Simulation summary

GaSbY₂Zr₂ in I4mm / r2SCAN meta-GGA / volume-specific absorption cross-section σ_abs/V of a small sphere in H₂O (400–700 nm): 18 μm²/μm³ / volume-specific absorption cross-section σ_abs/V of a small sphere in H₂O (700–1350 nm): 6.3 μm²/μm³
AgMg₂Ni₂Zn₅ in P4/mbm / r2SCAN meta-GGA / volume-specific absorption cross-section σ_abs/V of a small sphere in H₂O (400–700 nm): 15 μm²/μm³ / volume-specific absorption cross-section σ_abs/V of a small sphere in H₂O (700–1350 nm): 3.4 μm²/μm³
In₃MgTi₂ in P4/mmm / r2SCAN meta-GGA / volume-specific absorption cross-section σ_abs/V of a small sphere in H₂O (400–700 nm): 11 μm²/μm³ / volume-specific absorption cross-section σ_abs/V of a small sphere in H₂O (700–1350 nm): 4.9 μm²/μm³
AgLaYZn in F-43m / r2SCAN meta-GGA / volume-specific absorption cross-section σ_abs/V of a small sphere in H₂O (400–700 nm): 23 μm²/μm³ / volume-specific absorption cross-section σ_abs/V of a small sphere in H₂O (700–1350 nm): 6.9 μm²/μm³
Cu4Au5Ga in P4/mmm / r2SCAN meta-GGA / volume-specific absorption cross-section σ_abs/V of a small sphere in H₂O (400–700 nm): 26 μm²/μm³ / volume-specific absorption cross-section σ_abs/V of a small sphere in H₂O (700–1350 nm): 1.3 μm²/μm³
La3Pt2Ag2Ge4 in Immm / r2SCAN meta-GGA / volume-specific absorption cross-section σ_abs/V of a small sphere in H₂O (400–700 nm): 17 μm²/μm³ / volume-specific absorption cross-section σ_abs/V of a small sphere in H₂O (700–1350 nm): 7.7 μm²/μm³
CaCu₂Sc in P4/mmm / r2SCAN meta-GGA / volume-specific absorption cross-section σ_abs/V of a small sphere in H₂O (400–700 nm): 32 μm²/μm³ / volume-specific absorption cross-section σ_abs/V of a small sphere in H₂O (700–1350 nm): 8.2 μm²/μm³
PdPt₅Rh₄ in P4/mmm / r2SCAN meta-GGA / volume-specific absorption cross-section σ_abs/V of a small sphere in H₂O (400–700 nm): 8.9 μm²/μm³ / volume-specific absorption cross-section σ_abs/V of a small sphere in H₂O (700–1350 nm): 1.7 μm²/μm³
Ni5GeSb in P4/mmm / r2SCAN meta-GGA / volume-specific absorption cross-section σ_abs/V of a small sphere in H₂O (400–700 nm): 20 μm²/μm³ / volume-specific absorption cross-section σ_abs/V of a small sphere in H₂O (700–1350 nm): 4.6 μm²/μm³
Ca₂MgScSe₄ in P2/m / r2SCAN meta-GGA / volume-specific absorption cross-section σ_abs/V of a small sphere in H₂O (400–700 nm): 2.8 μm²/μm³ / volume-specific absorption cross-section σ_abs/V of a small sphere in H₂O (700–1350 nm): 13 μm²/μm³
Au3Cd5 in I4/mcm / r2SCAN meta-GGA / volume-specific absorption cross-section σ_abs/V of a small sphere in H₂O (400–700 nm): 8.6 μm²/μm³ / volume-specific absorption cross-section σ_abs/V of a small sphere in H₂O (700–1350 nm): 1.8 μm²/μm³
B₄CaIr₄ in P4₂/nmc / r2SCAN meta-GGA / volume-specific absorption cross-section σ_abs/V of a small sphere in H₂O (400–700 nm): 13 μm²/μm³ / volume-specific absorption cross-section σ_abs/V of a small sphere in H₂O (700–1350 nm): 5.2 μm²/μm³
AgSe₈Sn₄ in R-3m / r2SCAN+rVV10 / volume-specific absorption cross-section σ_abs/V of a small sphere in H₂O (400–700 nm): 6.0 μm²/μm³ / volume-specific absorption cross-section σ_abs/V of a small sphere in H₂O (700–1350 nm): 4.7 μm²/μm³
SrLaNi2 in Amm2 / r2SCAN meta-GGA / volume-specific absorption cross-section σ_abs/V of a small sphere in H₂O (400–700 nm): 17 μm²/μm³ / volume-specific absorption cross-section σ_abs/V of a small sphere in H₂O (700–1350 nm): 6.2 μm²/μm³
Al₅Ta₃ in Cmmm / r2SCAN meta-GGA / volume-specific absorption cross-section σ_abs/V of a small sphere in H₂O (400–700 nm): 14 μm²/μm³ / volume-specific absorption cross-section σ_abs/V of a small sphere in H₂O (700–1350 nm): 4.9 μm²/μm³
La₂Ru₃ in Fdd2 / r2SCAN meta-GGA / volume-specific absorption cross-section σ_abs/V of a small sphere in H₂O (400–700 nm): 9.9 μm²/μm³ / volume-specific absorption cross-section σ_abs/V of a small sphere in H₂O (700–1350 nm): 3.3 μm²/μm³
PdPt₃Th₄ in Pmm2 / r2SCAN meta-GGA / volume-specific absorption cross-section σ_abs/V of a small sphere in H₂O (400–700 nm): 20 μm²/μm³ / volume-specific absorption cross-section σ_abs/V of a small sphere in H₂O (700–1350 nm): 5.7 μm²/μm³
Fe₅PtRh₂ in I4/mmm / r2SCAN meta-GGA / volume-specific absorption cross-section σ_abs/V of a small sphere in H₂O (400–700 nm): 13 μm²/μm³ / volume-specific absorption cross-section σ_abs/V of a small sphere in H₂O (700–1350 nm): 5.1 μm²/μm³
Ag₅Al₅Sr₂ in Amm2 / r2SCAN meta-GGA / volume-specific absorption cross-section σ_abs/V of a small sphere in H₂O (400–700 nm): 15 μm²/μm³ / volume-specific absorption cross-section σ_abs/V of a small sphere in H₂O (700–1350 nm): 5.3 μm²/μm³
GeTe₄Zr₄ in C2/m / r2SCAN+rVV10 / volume-specific absorption cross-section σ_abs/V of a small sphere in H₂O (400–700 nm): 15 μm²/μm³ / volume-specific absorption cross-section σ_abs/V of a small sphere in H₂O (700–1350 nm): 4.7 μm²/μm³
B₂Ni₃Pt₄ in C2/m / r2SCAN meta-GGA / volume-specific absorption cross-section σ_abs/V of a small sphere in H₂O (400–700 nm): 18 μm²/μm³ / volume-specific absorption cross-section σ_abs/V of a small sphere in H₂O (700–1350 nm): 3.9 μm²/μm³
ScRu6Al5 in Immm / r2SCAN meta-GGA / volume-specific absorption cross-section σ_abs/V of a small sphere in H₂O (400–700 nm): 23 μm²/μm³ / volume-specific absorption cross-section σ_abs/V of a small sphere in H₂O (700–1350 nm): 5.2 μm²/μm³
CaGaPRh₂ in I4mm / r2SCAN meta-GGA / volume-specific absorption cross-section σ_abs/V of a small sphere in H₂O (400–700 nm): 17 μm²/μm³ / volume-specific absorption cross-section σ_abs/V of a small sphere in H₂O (700–1350 nm): 6.7 μm²/μm³
Ag₃GeTe₄ in I-42m / r2SCAN+rVV10 / volume-specific absorption cross-section σ_abs/V of a small sphere in H₂O (400–700 nm): 11 μm²/μm³ / volume-specific absorption cross-section σ_abs/V of a small sphere in H₂O (700–1350 nm): 11 μm²/μm³